Computed values

[ωB97X-D3(BJ)] gaseous SnFCl, name: chlorofluorotin: r(Sn-F) = 1.936 angstrom, r(Sn-Cl) = 2.346 angstrom, ∠Cl–Sn–F = 96 °